Formula & Space group & System & measured & Theory & Remark & Result \\
\hline
A15 Nb3Ga & Pm-3n & - & a = 5.181 Å (Cr3Ga type) & DFT (r2SCAN) & the lattice has imaginary phonons at 295 K in one or more functionals & lattice parameter a 5.162 Å \\
amorphous In-Ga-Zn oxide (In:Ga:Zn = 1:4:1) & - & In atom (with a share of the trapped electrons; neighbours O at 2.10, 2.13 and 2.59 Å; nearest metal In at 2.88 Å; 2.77 Å from the defect) at interstitial H (charge -1; as a hydroxyl; nearest metals Ga at 2.6 Å, In at 2.7 Å, In at 2.8 Å, In at 2.9 Å and Zn at 2.9 Å) & - & HSE06 on r2SCAN geometries & such values missed their lab check, which had only other elements; a learned potential made the glass; metals trap two of the electrons, and in HSE06 such forms are almost never as stable as charge +1; includes a lasting rearrangement of the glass & ¹¹⁵In quadrupole coupling C_Q (eQV_zz/h) -517 MHz; asymmetry parameter of the nuclear quadrupole interaction 0.89 \\
4H-SiC & - & Cu substituting for C, 4H polytype, quasi-cubic (k) C site, charge +3, Cu relaxed off the site, no free-carrier scattering, 1e20 defects/cm³ & - & HSE06 (partly with r2SCAN force constants) + T-matrix and Boltzmann transport & the same calculation in r2SCAN missed its lab check on dopants that give free carriers; the defect's scattering is probably a little low; may not be converged in the phonon mesh; from a small supercell, whose images affect the defect strongly & κ$_{lat}$ perpendicular to c at 300 K 148 W m⁻¹ K⁻¹; κ$_{ph}$(300 K) along c 134 W m⁻¹ K⁻¹ \\
amorphous InGaZnO4 with 6.9 OH per nm² & - & etch step *Zn + *OH + HBr(g) → *Zn-Br + H2O(g) (HBr turning OH into H2O, with its Br going to Zn), 1.16 nm² cell & - & r2SCAN+rVV10 & one patch of a glass that a learned potential made; the surface is metastable, as it has a lower form & difference in zero-point vibrational energy between the separated products and the separated reactants 0.06 eV \\
the reaction CO2* → CO* + O* on Si-terminated Mo5Si3(110) & - & - & - & rev-vdW-DF2 & not checked against measurements & reaction energy at infinite separation of the adsorbed species -1.43 eV \\
ordered In$_{0.75}$Al$_{0.25}$As & #215 & interstitial W, an ordered alloy, in the growth that favours it most, with chemical potentials relative to the elements of 0 eV for W & - & r2SCAN+rVV10 with HSE06 band edges & a lower state may be missing; the defect may not keep this charge in a larger cell; an unsure finite-size correction; not checked against measurements & formation energy E$_f$ of the defect with charge +5 for a Fermi level at the top of the valence band 3.80 eV \\
gas-phase dissociation MoCpF → MoCp + F & - & - & - & PBE0-D3(BJ)//ωB97X-D3(BJ) & not checked against measurements & energy required to break the bond at T = 0 K 6.38 eV \\
Si & - & interstitial Mn, charge +1, spin 2, about C3v symmetry, nucleus: Si with 4 Si at 2.34 to 2.35 Å, 4.81 Å from the atom with the most spin, mean of 3 alike & - & PBEsol on HSE06 geometries & the isotropic part lacks core polarization & isotropic hyperfine constant a(²⁹Si) -2.57 MHz; axial component b of the ²⁹Si hyperfine tensor (A∥ = a + 2b) -0.97 MHz \\